Computed values

PBE0-D3(BJ)/SMD//B3LYP-D4 predicts that the HF-mediated cleavage, with HCl, of the Si–N bond in the SiO_xN_y cluster Si(OSiH$_3$)$_3$–NHSiH$_3$ in aqueous solution (3 more waters included explicitly, 1 mol dm⁻³ etchant with its components already associated, proceeds associatively) (remark: this method missed its lab check) has a complexation free energy at 25 °C (reactant complex minus separated reactants) of 15.9 kJ mol⁻¹, a Gibbs activation energy ΔG‡ of TS1 measured from the separate reactants (2 H transfers with formation of the Si-F bond, 25 °C) of 43.6 kJ mol⁻¹, a free energy ΔG of the reaction intermediate referenced to infinitely separated reactants (adduct, 25 °C) of 3.7 kJ mol⁻¹, a ΔG‡(TS2) with respect to the separated reactants for Si–N bond scission at 25 °C of 17.7 kJ mol⁻¹ and a ΔG of the product complex vs. separated reactants (25 °C) of -48.5 kJ mol⁻¹. LDA predicts that o-Hf$_{0.5}$Zr$_{0.5}$O$_2$ (Pca2₁, polar) ((101) thin film, in-plane biaxial strain -3%, one Hf$_{16}$Zr$_{16}$O$_{64}$ quasirandom supercell, homogeneous ferroelectric switching with the path passing through the tetragonal polymorph) (remark: not checked against measurements) has a P$_s$ = ΔP/2 along the c axis of 63.0 μC/cm2. r2SCAN on HSE06 geometries predicts that N on O's site next to interstitial H in HfO2 (Pca21) (charge +1, spin 1/2, on the O site with 3 Hf at a mean 2.10 Å, about C1 symmetry, nucleus: N with 1 H at 1.02 Å and 3 Hf at 2.13 to 2.49 Å, part of the defect and with the most spin) (remark: this charge is never the stable one; the electron may be partly the host's own; the sign means little, as η is near 1) has a ¹⁴N nuclear quadrupole coupling constant of -4.32 MHz. RPBE//rev-vdW-DF2 gives the reaction Si3H8* → SiH3SiHSiH3* + H* on Si-terminated IrSi(011) (axes b < a < c) precovered with 2.5 CH2CHCH2 per nm² (in-plane cell area 1.57 nm²) (remark: it may split as it lands; the layer rearranges into a higher form than its reference, and a lower one may exist; the reactant is unbound in this method, so this means little) an activation energy (E$_a$) relative to the adsorbed reactant state of 1.67 eV. optB88-vdW//rev-vdW-DF2 predicts that RhCp(CO)2 adsorbed on Rh(211) precovered with 7.9 O per nm² (in-plane cell area 1.78 nm²) (remark: the same calculation in rev-vdW-DF2 missed its lab check on clean surfaces; the layer rearranges into a higher form than its reference, and a lower one may exist; an adsorbate's ring lies on the surface, and has nearly left its metal) has an E$_{ads}$ (negative if bound) of -2.01 eV. RPBE gives TiAl (titanium aluminide) (#123) (L1_0 structure, equibiaxial tension in the (001) plane, stress-free along the normal) (remark: not checked against measurements; in r2SCAN an instability sets in before the peak) an ideal biaxial tensile strength σ$_{id}$ (first peak in true stress) of 8.47 GPa and a biaxial ε$_{eng}$ at σ$_{peak}$ of 9 %. DD-PBE0 on HSE06 geometries predicts that a defect pair of a zirconium substitutional on aluminum and a gallium substitutional on aluminum in alpha-alumina (charge 0, spin 1/2, about C1 symmetry, nucleus: Zr with 6 O at 2.00 to 2.19 Å, part of the defect and with the most spin) (remark: hardly checked against measurements for such a metal; this charge is never the stable one; much of the isotropic part may be the PAW potential's error; the isotropic part is numerically unsure by about 3 MHz; the orbital term is left out, and may be large; the isotropic part lacks core polarization) has an isotropic component of the ⁹¹Zr hyperfine tensor of 158 MHz. ωB97M-V//ωB97X-D3(BJ) predicts that gaseous Ru(N(CH3)2)F4 has a multiplicity of the electronic ground state of 2. r2SCAN+rVV10 predicts that a single Co adatom on Ta(110) with Ag in a quarter of its top layer (remark: this method missed its lab check on metal adatoms; functionals disagree on its spin; the added element's arrangement is assumed) has an adsorption energy referenced to the isolated gas-phase atom (negative if bound) of -4.233 eV. CCSD(T)//ωB97X-D3(BJ) predicts that the reaction PtCl2(CO)2(g) + e⁻ → PtCl2(CO)⁻(g) + CO⁺(g) + e⁻ (remark: not checked against measurements) has a thermochemical threshold at 0 K of 12.59 eV. r2SCAN+rVV10 predicts that the AbbA BcA-stacked ZrSSe/GaSe heterobilayer with ZrSSe on top (Se-Zr-S from the bottom) (registry given bottom first, anions in caps, strained to a shared lattice constant a) (remark: not checked against measurements) has a van der Waals gap (distance between facing atomic planes) of 3.196 Å, a potential step (top vacuum minus bottom vacuum) of -24.0 mV, a wavenumber of the rigid-layer shear mode of 15.5 cm^-1, an interlayer breathing frequency ω$_{LB}$ in the rigid-layer model of 29.9 cm^-1 and a 2D electron density lost by the bottom layer to the top layer of 2.56 ×10¹² cm⁻². HSE06 predicts that a defect pair of a nitrogen vacancy defect and an aluminum substitutional on boron in h-boron nitride (at the measured lattice, charge 0, spin 1/2, about C2 symmetry, nucleus: N with 2 B at 1.41 to 1.43 Å and 1 Al at 1.79 Å, 2.9 Å from the atom with the most spin, mean of 2 alike) has a ¹⁴N isotropic hyperfine coupling constant of 2.80 MHz, a ¹⁴N anisotropic hyperfine constant b (A∥ = a + 2b) of 0.61 MHz, a ¹⁴N nuclear quadrupole coupling constant of -1.35 MHz, a quadrupole asymmetry parameter of 0.14, an atomic spin population (Voronoi partitioning) of 0.010 electrons and a s-orbital spin population in the atom's PAW sphere of 0.001 electrons. ωB97M-V/SMD//B3LYP-D4 gives the aqueous reaction of water with the Y$_2$O$_3$ model cluster YCl$_2$(H$_2$O)-OY(OH)$_2$(H$_2$O) that breaks the Y–O bond (hydrolysis in pure H₂O, 3 explicit waters in addition to the reactants) (remark: this method missed its lab check; the metal has fewer neighbors than in many solids, so may react far more easily than its film; the metal may hold too few waters; ωB97M-V's barriers on metals are below measured ones; forms with a further bridge, which can be much lower, were left out) a gas-phase electronic contribution to the activation free energy at 25 °C of 88.0 kJ mol⁻¹, an implicit-solvent correction to the activation free energy at 25 °C of -32.9 kJ mol⁻¹, a zero-point energy contribution to the Gibbs free energy of activation at 25 °C of -3.0 kJ mol⁻¹, a thermal enthalpy correction to ΔG‡ (excluding ZPE) at 25 °C of -4.7 kJ mol⁻¹ and an activation entropy term −TΔS‡ at 25 °C of 10.9 kJ mol⁻¹. PBEsol ΔSCF on r2SCAN geometries predicts that a defect pair of a tantalum substitutional on hafnium and a magnesium substitutional on hafnium in ordered Hf$_{0.5}$Zr$_{0.5}$O$_2$ (#7) (polar orthorhombic phase, Hf and Zr in alternate (001) planes, charge -1, atom: Ta with 7 O at 1.87 to 2.25 Å, part of the defect) (remark: such values missed their lab check, which had only other elements; the frozen core may make Ta's shifts 10 to 20% too large) has a ΔE$_B$(Ta 4f) relative to Ta_Hf (q = +1) of -0.39 eV. LAK on r2SCAN geometries predicts that an O atom (bonded to 1 In and 2 Ga at 1.81 to 2.08 Å) in non-crystalline In–Ga–Zn oxide with [In]:[Ga]:[Zn] = 1:4:1 (quenched, defect-free, sample ID 6) (remark: such values missed their lab check; a learned potential made the glass) has an oxygen-17 quadrupolar coupling C_Q of 4.09 MHz. HSE06+D3(BJ) predicts that the H interstitial near the amorphous HfO$_2$/monolayer MoS$_2$ interface (interface 2, 0.4 Å deep in monolayer MoS$_2$, binds 1 O when in charge state +1 and 1 S when in charge state -1) (remark: one site in one model; one charge is only metastable; this method missed its lab check; includes rebonding) has a Franck–Condon level for the 0 → +1 charge change, measured up from the VBM of monolayer MoS$_2$ of 0.67 eV, a relaxation energy after the vertical transition from charge 0 to +1 of 3.63 eV and a ΔQ (+1/0) of 8.2 amu^½ Å. r2SCAN predicts that InGaZnO$_4$ (space group R3m) with 4% Zr substitution on the Zn sublattice (4.9×10²⁰ cm⁻³) (Ga/Zn layer-ordered crystal, periodic neutral dopants, pristine r2SCAN cell, no SOC) (remark: not checked against measurements) has an E$_F$ − E$_C$ of 1.117 eV. r2SCAN+rVV10 predicts that rock-salt BaO with 2 Ca for Ba in 16 formula units (one quasi-random cell, stress-free, space group Fmmm, pseudocubic axes a ≤ b ≤ c) (remark: this method missed its lab check; functionals disagree on whether it's polar; its symmetry isn't settled) has a wavenumber of the soft transverse optical phonon polarised along a of 24 cm^-1, a soft TO mode frequency for E ∥ b of -9 cm^-1, a soft-mode frequency along the c axis of -9 cm^-1, a proportion of the ionic dielectric response along a arising from the soft phonon of 0.94, a b-axis soft-mode contribution normalized to the b-axis ionic dielectric constant of 0.87 and a soft-mode share of the c-axis lattice permittivity of 0.87. r2SCAN predicts that RuSi (Pm-3m) (in biaxial tension in (111), equal strains in the plane, free along its normal) has a through-thickness strain at 0.8% equibiaxial strain of -0.9 %, a through-thickness strain at 2% equibiaxial strain of -2.1 % and a through-thickness strain at 4% equibiaxial strain of -3.6 %. DD-PBE0 on HSE06 geometries gives a defect pair of a manganese substitutional on gallium and a germanium substitutional on gallium in hexagonal gallium nitride (charge +1, spin 2, about C1 symmetry, nucleus: Ga with 4 N at 1.94 to 1.97 Å, 3.18 Å from the atom with the most spin) a nuclear quadrupole coupling constant (NQCC) of gallium-69 of 8.48 MHz and an atomic spin population (Voronoi partitioning) of 0.011 electrons. r2SCAN predicts that an O atom (bonded to 2 Ga and 1 Zn; 2.97 Å from the defect) at an O vacancy (charge 0; the missing O was bonded to 1 Ga and 3 Zn; nearest metals Ga at 1.6 Å, Zn at 1.6 Å, Zn at 2.1 Å, Zn at 2.4 Å and Ga at 3.4 Å) in non-crystalline In–Ga–Zn oxide with [In]:[Ga]:[Zn] = 1:3:6 (remark: not checked against measurements; a learned potential made the glass; with the core hole its sign may differ) has a ΔE$_B$(O 1s, initial state) with respect to the pristine-film O average of 0.25 eV and an initial-state O 1s core-level binding energy shift relative to the same atom in the defect-free structure of 0.01 eV. rev-vdW-DF2 predicts that inward diffusion of H on ferromagnetic Ni (100) (1.8 H atoms/nm², from the lowest-energy site within 2.15 Å below the surface to the lowest-energy site at a depth of 2.15–4.3 Å) (remark: this method missed its lab check) has an overall barrier height excluding zero-point energy of 0.34 eV, a shift in activation energy due to zero-point vibrations of 0.05 eV and a pre-exponential factor at 300 °C of 7.9e+12 s⁻¹. r2SCAN with half a core hole gives an O atom (of a hydroxyl; neighbours Ga at 1.91 Å (which has 5 O), Zn at 1.94 Å (4 O); H at 0.975 Å; 0.97 Å from the defect) at interstitial H (charge +1; as a hydroxyl; nearest metals Zn at 2.3 Å, Ga at 2.4 Å, Ga at 2.9 Å, Zn at 3.0 Å and Ga at 3.1 Å) in a-Ga-Zn-O (cation ratio Ga:Zn = 2:1) (spectral broadening 1 eV, measured ZnO peak used as the energy calibration standard) (remark: not checked against measurements; a learned potential made the glass; includes a lasting rearrangement of the glass) an O K-edge σ$_{abs}$ at peak 1 of 3 of 1.20 Mb, an oxygen K-edge photoabsorption cross section at peak 2 of 3 of 1.00 Mb and an O K-edge XANES intensity at the top of peak 3 of 3 (as a cross section) of 0.54 Mb. dielectric-dependent r2SCAN hybrid on r2SCAN geometries predicts that Zn on Al's site at the Al core of the 30° Shockley partial in AlAs (F-43m) (Burgers vector 1/6⟨112⟩, line along ⟨110⟩, glide plane (111), core structure: glide set, with its core atoms paired along the line, one defect per 16.1 Å of line) (remark: the same calculation in r2SCAN missed its lab check in Si; includes the potential of a charged line, which depends on the cell) has a binding energy to the dislocation (positive = attractive) for a mid-gap Fermi level, charge state +1 at the core and -1 in the bulk of 0.80 eV. LAK on r2SCAN geometries gives an In atom (bonded to 5 O; 3.64 Å from the defect) at an O vacancy holding one H (charge +1; as H on metal; the missing O was bonded to 1 In, 1 Ga and 1 Zn; nearest metals Ga at 1.8 Å, Zn at 1.9 Å, In at 2.3 Å, Ga at 3.2 Å and Ga at 3.5 Å) in non-crystalline In–Ga–Zn oxide with [In]:[Ga]:[Zn] = 3:2:1 (remark: such values missed their lab check, which had only other elements; a learned potential made the glass; the sign means little, as η is near 1) a C_Q (e²qQ/h) of ¹¹⁵In of 144 MHz. RPBE on rescaled rev-vdW-DF2 geometries predicts that Sb_Ti in the outermost plane of the mixed Si/Ti-terminated C54-TiSi$_2$(131) surface (lattice parameters a < b < c) (remark: the same calculation in rev-vdW-DF2 missed its lab check on pure metals; metastable, as the impurity lies lower away from the site) has a ΔE for host + SbH$_3$(g) → host with Sb in place of one Ti + 3/2 H$_2$(g) + Ti(s) of 0.23 eV and an impurity segregation energy, E(this site) − E(same site type 4.6 Å deep) of -3.24 eV. PBEsol + non-self-consistent spin-orbit coupling on rescaled r2SCAN geometries gives a freestanding nanowire (growth direction [110], diameter 0.63 nm) of Os$_2$Al$_3$ (#139) (10 atoms/cell, cell formula Al$_6$Os$_4$, 300 K, I ∥ wire axis) (remark: not checked against measurements; functionals differ widely on its moments; very sensitive to the Fermi level) a ballistic quantum conductance at ΔE$_F$ = -0.2 eV of 2.82 G₀, a ballistic quantum conductance at ΔE$_F$ = -0.1 eV of 1.81 G₀, a ballistic quantum conductance at ΔE$_F$ = +0.1 eV of 4.12 G₀ and a ballistic quantum conductance at ΔE$_F$ = +0.2 eV of 2.77 G₀. r2SCAN with HSE06 band edges gives an interstitial arsenic atom in ordered Mg$_{0.25}$Zn$_{0.75}$Se (#215) (ordered alloy) (remark: a lower state may be missing; a charge may not be stable; the host's gap may be too narrow) a (+/0) defect level above the top of the valence band of 1.68 eV, a (+/0) defect level below the bottom of the conduction band of 0.96 eV, a (0/-) defect level above the top of the valence band of 1.77 eV and a (0/-) defect level below the bottom of the conduction band of 0.86 eV. r2SCAN gives an O atom (bonded to 2 In and 2 Zn; 3.38 Å from the defect) at an O vacancy (charge +2; the missing O was bonded to 1 In, 1 Ga and 1 Zn; nearest metals Ga at 1.8 Å, Zn at 2.1 Å, In at 2.4 Å, Zn at 3.3 Å and In at 3.4 Å) in non-crystalline In–Ga–Zn oxide with [In]:[Ga]:[Zn] = 5:1:3 (remark: such values missed their lab check; a learned potential made the glass) an oxygen-17 quadrupolar coupling C_Q of 2.50 MHz and a η (EFG) of 0.35. PBEsol ΔSCF on r2SCAN+rVV10 geometries predicts that a C atom (in C4H12HfN2; bonded to 3 H and N; one of 4 alike) of the adsorbed product of the step Hf(NMe2)3* → Hf(NMe2)2* + NMe2* (earlier: Hf(NMe2)4 dissociates at its bond to NMe2) on clean (101) face of TiO$_2$ in the anatase structure (θ = 0.86 nm⁻²) (remark: not checked against measurements; the product may have lower forms) has a C 1s binding-energy shift relative to gas-phase Hf(NMe2)4 (C bonded to 3 H and N), averaged over 8 atoms of this kind of -0.39 eV. r2SCAN+rVV10//rev-vdW-DF2 predicts that the reaction Ta(NH3)Cp2* → TaCp2* + NH3* on N-terminated ε-TaN(10-11) (remark: this method puts whole depositions too far uphill) has a reaction energy E$_{rxn}$, non-interacting separate adsorbates of -1.20 eV. r2SCAN-D4//rev-vdW-DF2 predicts that gaseous InC13H27O2 in the saturated vapor over solid In2(C5H9O2)2(C4H9)4 (C5H9O2 has SMILES [O-]CC1CCCO1, C4H9 has SMILES [CH2-]C(C)C) (hypothetical molecular crystal built by substitution in the Al analogue's structure, P-1, 1 f.u. in the primitive cell) (remark: the same calculation in rev-vdW-DF2 missed its lab check on differences between like compounds; melting and decomposition are ignored; this method overstates metal-organics' vapor pressures, on average over tenfold) has a mole fraction at the temperature giving a vapor pressure of 1 Torr of 0.00044.